[HSE06 hybrid DFT] BiSbTe₃ (P2/m), beryllium substitutional on antimony (Be_{Sb}), atomically ordered alloy: distance from the Be atom to its nearest neighbour, Te (charge -1) = 2.39 Å, displacement of the Be atom from the lattice site (charge -1) = 1.15 Å